First-principles data

At the rev-vdW-DF2 level, the reaction CCCC* → CCC* + C* on Al/Ni-terminated NiAl(110) shows a C-C distance in the transition state (breaking bond) of 2.03 Å, a magnitude of the transition state's imaginary frequency (rigid slab) of 363 cm-1, a net Bader charge on the adsorbate in the transition state of -3.37 e and a zero-point correction to the forward barrier of -0.05 eV.

At the transition-state theory on ωB97M-V//r2SCAN+rVV10 level, the reaction Mo(CO)6 → Mo(CO)5* + CO at a full inhibitor layer of (dimethylamino)trimethylsilane (bound by SiMe3(NMe2) + H* → SiC3H9* + C2H7N; 2.8 per nm²), less one molecule per cell, on a-SiO2 (4.1 OH/nm²) (1.45 nm² cell, gas at 10 Pa) (remark: not checked against measurements; one patch of a glass that a learned potential made; the slab has a lower form; with estimated vibrations) shows a log10 of the net rate per site in s⁻¹, ignoring competing reactions (150 °C) of -8.2, a log10 of the net rate per site in s⁻¹, ignoring competing reactions (250 °C) of -6.6 and a log10 of the net rate per site in s⁻¹, ignoring competing reactions (350 °C) of -5.5.

At the HSE06 level, an As dangling-bond defect (Ga2In back-bonded) in the near-interface region of the Al2O3/In0.5Ga0.5As(110) stack (0.6 Å into the In0.5Ga0.5As from interface 1, the upper (110) face of In0.5Ga0.5As against Al2O3) (remark: one site in one model; the defect moves or rebonds away from this site; a charge may be bound only by the small cell; this method failed its lab check on Si and SiC; includes rebonding) shows a vertical level above valence band of In0.5Ga0.5As (charge 0 to -1) of 0.63 eV, a relaxation energy after the vertical transition (charge 0 to -1) of 0.62 eV and a mass-weighted displacement ΔQ between the charge states (0/-1) of 12.8 amu^½ Å.

According to HSE06//r2SCAN+rVV10, the removal of one surface atom as TiF4(g) on restructured pre-fluorinated rutile TiO2(110) carrying terminal and bridge-bonded F, following adsorption of 0.9 HF molecules per nm² (1.15 nm² cell) (remark: not checked against measurements; an upper bound; sensitive to the slab's thickness) has a removal energy (at the easiest site found, with any ligands taken from the surface) of 1.67 eV.